Simulation summary

A neutral Ta vacancy in a sheet of Zr2TaSe6 (36-atom cell) was studied in r²SCAN, where its electron work function equals 5.9 eV.

N substituting for O in tetragonal PdO in P42/mmc (1 in 16) was studied in r²SCAN, where its cell length a equals 3.042 angstrom, its lattice constant c equals 5.380 angstrom, its mean distance between the dopant and its 4 nearest neighbours equals 1.966 angstrom and its change in average atomic volume equals -0.509 %.

Within r2SCAN+D3(BJ)-ATM, the (11-20) facet of trigonal KPtO$_{6}$I in P312 (10.4 Å thick layer) is found to have an ionization potential of 6.5 eV.

The (100) facet of orthorhombic MgCd$_{2}$SSe$_{2}$ in Cmc2$_{1}$ (18.9 Å thick layer) was studied in HSE03, where its calculated electronic band gap equals 2.5 eV.

Within PET-OMat-S (machine-learned potential), neutral Vac$_{Mo}$ (6-fold site) in trigonal Mo$_{2}$V$_{2}$S$_{7}$Te in P3m1 (36 atoms per supercell, pure elements as reference) (remark: doubtful: it includes the strain energy of another functional's geometry) is found to have a formation energy E$_{f}$ of 6.2 eV.

Within GGA-PBEsol, the (110) facet of tetragonal W$_{4}$Rh$_{5}$Zn in P4/mmm (7.8 Å thick layer) is found to have a surface energy of 3.2 J m-2.

Within GGA-PBEsol, trigonal Fr$_{4}$K$_{2}$I$_{3}$Cl$_{3}$ in P-3m1 is found to have a C44 of 9.86 GPa, an excess enthalpy over a mechanical mixture of P-3m1 Fr$_{2}$KI$_{3}$ and P-3m1 Fr$_{2}$KCl$_{3}$ of 11.99 meV per atom, a ν$_{H}$ of 0.308, a polycrystalline longitudinal sound velocity of 2.107 km s⁻¹, a shear sound speed (polycrystalline) of 1.110 km s⁻¹ and a Debye temperature (elastic) of 103.6 K.

orthorhombic Pd$_{6}$Pt$_{2}$In in Immm was studied in r²SCAN, where its theoretical density equals 13.70 g/cm^3, its average distance from each atom to its closest neighbor equals 2.774 angstrom, its cell length a equals 3.922 angstrom, its lattice parameter b equals 8.372 angstrom, its lattice constant c equals 8.444 angstrom and its mean bond length at the Pt site for 12-fold coordination equals 2.787 angstrom.

The (001) surface of MgZnSi2O6 in C2/c (7.4 Å film) was studied in N12 (remark: doubtful: it includes the strain energy of another functional's geometry), where its surface energy equals 1.4 J m-2.

A neutral K vacancy in K4AgAuP2 in C2/m (32-atom cell) was studied in HSE, where its calculated widest gap in the density of states around E$_{F}$ equals 1.392 eV, its calculated energy gap between occupied and unoccupied states equals 0.000 eV, its M$_{tot}$ per cell equals 1 Bohr magnetons and its maximum local spin moment equals 0.142 Bohr magnetons.

monoclinic ScCu$_{4}$In$_{3}$O$_{8}$ in P2/m was studied in GGA-PBEsol, where its calculated widest gap in the density of states around E$_{F}$ equals 0.641 eV and its calculated energy gap between occupied and unoccupied states equals 0.641 eV.

Within SevenNet-l3i5 (machine-learned potential), neutral V$_{Ge}$ (next to 1 Si and 3 Sn) in triclinic Si$_{8}$Ge$_{3}$Sn$_{5}$ in P1 (32 atoms per supercell, pure elements as reference) is found to have a formation energy E$_{f}$ of 1.1 eV.